crystal, symmetry, method, result
trigonal Na2CdS2, P3m1, PET-OMAD-S (machine-learned potential), Voigt–Reuss–Hill shear modulus 15.94 GPa; E_VRH 41.19 GPa; single-crystal elastic constant C11 68.00 GPa; single-crystal elastic constant C12 34.83 GPa; single-crystal elastic constant C13 19.55 GPa; single-crystal elastic constant C33 36.08 GPa
tetragonal MgB2SiN4, I-42m, PBEsol, Voigt–Reuss–Hill shear modulus 161.4 GPa; E_VRH 401.8 GPa; single-crystal elastic constant C11 391.4 GPa; single-crystal elastic constant C12 187.7 GPa; single-crystal elastic constant C13 185.4 GPa
monoclinic In4Al2NAs5, Pm, PBEsol, "Voigt–Reuss–Hill shear modulus 30.27 GPa; E_VRH 78.97 GPa; Poisson's ratio from the Hill-averaged bulk and shear moduli 0.304; hardness (Vickers, empirical estimate) 4.571 GPa; longitudinal sound speed in the polycrystalline material 4.536 km s⁻¹; aggregate shear-wave velocity V_S 2.406 km s⁻¹"
monoclinic ordered Hg0.25Zn0.5Cd0.25S0.25Se0.75, Cm, Stillinger-Weber (force field), Voigt–Reuss–Hill shear modulus 28.47 GPa; E_VRH 74.32 GPa; Γ-point frequency of the computational cell's topmost phonon branch 421.1 1/cm; formation energy referenced to the Cm phases of HgZn3SSe3 and HgCd3SSe3 7.990 meV/atom; Poisson's ratio from the Hill-averaged bulk and shear moduli 0.305; longitudinal sound speed in the polycrystalline material 4.100 km s⁻¹
orthorhombic ordered Sn0.5Si0.5HfO4, Cmmm, PET-OMAD-S (machine-learned potential), Voigt–Reuss–Hill shear modulus 110.4 GPa; E_VRH 284.2 GPa; Poisson's ratio from the Hill-averaged bulk and shear moduli 0.287; longitudinal sound speed in the polycrystalline material 6.860 km s⁻¹; aggregate shear-wave velocity V_S 3.748 km s⁻¹; Θ_D (elastic) 557.5 K
trigonal ZrPt3S8, P-3m1, rVV10, Voigt–Reuss–Hill shear modulus 32.33 GPa; E_VRH 79.64 GPa; single-crystal elastic constant C11 171.7 GPa; single-crystal elastic constant C12 47.69 GPa; single-crystal elastic constant C13 23.43 GPa
tetragonal Ta8Pd, I4/mmm, EAM (force field), Voigt–Reuss–Hill shear modulus 63.20 GPa; E_VRH 170.0 GPa; single-crystal elastic constant C11 239.9 GPa; single-crystal elastic constant C12 156.5 GPa; single-crystal elastic constant C13 153.9 GPa; single-crystal elastic constant C33 239.7 GPa
orthorhombic K2AuBr2Cl2, Cmmm, PBEsol, Voigt–Reuss–Hill shear modulus 7.05 GPa; E_VRH 17.91 GPa; Γ-point frequency of the computational cell's topmost phonon branch 266.6 1/cm; formation energy referenced to the P4/mmm phases of K2AuBr4 and K2AuCl4 0.805 meV/atom; Poisson's ratio from the Hill-averaged bulk and shear moduli 0.271; longitudinal sound speed in the polycrystalline material 2.397 km s⁻¹
triclinic AlPOS3, P1, PBEsol, Voigt–Reuss–Hill shear modulus 18.65 GPa; E_VRH 44.99 GPa; Poisson's ratio from the Hill-averaged bulk and shear moduli 0.206; longitudinal sound speed in the polycrystalline material 4.684 km s⁻¹; aggregate shear-wave velocity V_S 2.849 km s⁻¹
rhombohedral ordered In0.75Ga0.25Se, R3m, MACE-MPA-0+D3(BJ) (machine-learned potential), Voigt–Reuss–Hill shear modulus 15.49 GPa; E_VRH 39.08 GPa; single-crystal elastic constant C11 70.26 GPa; single-crystal elastic constant C12 26.01 GPa; single-crystal elastic constant C13 8.44 GPa; single-crystal elastic constant C33 37.61 GPa
orthorhombic La2NiPdMn2Ge4, C222, MACE-MPA-0 (machine-learned potential), Voigt–Reuss–Hill shear modulus 48.97 GPa; E_VRH 123.9 GPa; Γ-point frequency of the computational cell's topmost phonon branch 213.2 1/cm; formation energy referenced to the I-4m2 phases of LaPdMnGe2 and LaNiMnGe2 -6.605 meV/atom; Poisson's ratio from the Hill-averaged bulk and shear moduli 0.265; longitudinal sound speed in the polycrystalline material 4.566 km s⁻¹
orthorhombic Hf2N2Se, Immm, PBEsol, Voigt–Reuss–Hill shear modulus 63.25 GPa; E_VRH 164.4 GPa; Poisson's ratio from the Hill-averaged bulk and shear moduli 0.300; longitudinal sound speed in the polycrystalline material 4.955 km s⁻¹; aggregate shear-wave velocity V_S 2.649 km s⁻¹
rhombohedral SrZn2TeO6, R-3, PBEsol, Voigt–Reuss–Hill shear modulus 45.09 GPa; E_VRH 117.8 GPa; single-crystal elastic constant C11 218.5 GPa; single-crystal elastic constant C12 99.78 GPa; single-crystal elastic constant C13 52.27 GPa
monoclinic ZnSiO3, C2/m, PBEsol, Voigt–Reuss–Hill shear modulus 64.12 GPa; E_VRH 171.9 GPa; Poisson's ratio from the Hill-averaged bulk and shear moduli 0.341; longitudinal sound speed in the polycrystalline material 7.314 km s⁻¹; aggregate shear-wave velocity V_S 3.593 km s⁻¹
monoclinic InGaAlN3, Cm, SevenNet-0 (machine-learned potential), "Voigt–Reuss–Hill shear modulus 81.56 GPa; E_VRH 209.9 GPa; Poisson's ratio from the Hill-averaged bulk and shear moduli 0.287; hardness (Vickers, empirical estimate) 12.31 GPa; longitudinal sound speed in the polycrystalline material 7.002 km s⁻¹; aggregate shear-wave velocity V_S 3.830 km s⁻¹"
MoV4, I4/m, MACE-MPA-0 (machine-learned potential), Voigt–Reuss–Hill shear modulus 41.36 GPa; E_VRH 116.2 GPa; single-crystal elastic constant C11 279.4 GPa; single-crystal elastic constant C12 188.7 GPa; single-crystal elastic constant C13 139.7 GPa; single-crystal elastic constant C33 322.8 GPa